Computed values

According to r²SCAN+rVV10, rutile TiO2 with 2 Ti replaced by P and 2 O by N in a supercell of 8 formula units (most stable configuration found, fully relaxed cell, C2 symmetry) (remark: not checked against measurements; the rutile cell is partly reconstructed) has an effective coordination number of P of 3.9, a largest P displacement magnitude u_max from ideal positions of 0.85 Å, a largest O displacement magnitude u_max from ideal positions of 0.75 Å and a largest N displacement magnitude u_max from ideal positions of 0.48 Å.